We ran PW91 on a (11-20)-oriented film of Sb (roughly 9 Å in thickness, outermost Sb sites occupied by As) and found that its work function Φ is 4.5 eV.